Calculated properties

NpAl4 (space group Imma), In(Al) (11-fold site), 6.25% In doping by PBEsol (remark: not the ground state) => lattice constant a 4.436 Å, b-axis length 6.061 Å, c 13.84 Å, mean dopant-site bond length (CN = 11) 2.960 Å, change in average atomic volume 2.120 %
ordered Cd0.625Hg0.375Se0.5Te0.5 (space group Pm), Ag(Hg) (site 1 of 3), 1 of 6 replaced by LDA (remark: doubtful: it includes the strain energy of another functional's geometry) => substitution energy 0.67 eV
Sc4Cu3AgO8 (space group R-3m) by r2SCAN => volume 13.1 Å³/atom
B5As3Sb2(100) (space group C2), 11.7 Å thick layer by r2SCAN => average nearest-neighbour interatomic distance 2.015 Å, extent of the slab's atomic coordinates along the surface normal 11.27 Å, shortest nearest-neighbor distance 1.595 Å
Ru4IrNiAl4 (space group P4mm) by r2SCAN-L (remark: doubtful: it includes the strain energy of another functional's geometry) => heat of formation -0.50 eV atom⁻¹
Y3Cu4Si2 (space group C2/m) by HSE06 => density of electronic states g(E) within roughly 0.4 eV on either side of the Fermi level 0.332 states/eV per atom
Ag2Cu3Al (space group P2/m) by HSE06 => density of electronic states g(E) within roughly 0.2 eV on either side of the Fermi level 0.205 states/eV per atom
CdZn5S6 (space group R3), H(i) (q = 0), periodic cell with 24 atoms by HSE06 => calculated widest gap in the density of states around EF 1.470 eV, calculated energy gap between occupied and unoccupied states 1.208 eV, total magnetic moment per cell 1 μB, maximum local spin moment 0.174 μB
epsilon-indium sulfide, Bi(S), 1 of 18 replaced by r2SCAN+D3(BJ) (remark: doubtful: the moment doesn't fit the electron count, so bands are partly filled on this k-mesh) => total magnetic moment per cell 0.750 μB, maximum local spin moment 0.210 μB
Zr2TiSn2Se10 (space group C2/m), neutral Se vacancy (next to 2 Ti and 1 Zr), 30-atom cell by rVV10 => density of electronic states g(E) within roughly 0.4 eV on either side of the Fermi level 0.370 states/eV per atom
TaRuAu(110) (space group I4mm), 9.3 Å thick layer by LAK => E_vac − EF 4.76 eV
TiRu5Al4 (space group P4/mmm) by r2SCAN => density of electronic states g(E) within roughly 0.4 eV on either side of the Fermi level 0.635 states/eV per atom
Ca2Cu7Al3 (space group P2/m), Si substituting for Al (next to 2 Al and 6 Cu), 1 in 6 by PBEsol => density of electronic states g(E) within roughly 0.4 eV on either side of the Fermi level 0.426 states/eV per atom
Pb3O4 (space group P42/mbc), Tl substituting for Pb (3-fold site), 1 in 12 by N12 (remark: doubtful: it includes the strain energy of another functional's geometry) => substitution energy 1.84 eV
Heusler Co2MnGa, Cu(Mn), 1 of 8 replaced by PBEsol => lattice constant a 5.637 Å, mean dopant-site bond length (CN = 8) 2.436 Å, change in average atomic volume 0.176 %
Mo5Ir4Rh(110) (space group P4/mmm), 5.8 Å thick layer by PBEsol => E_surf 3.52 J/m^2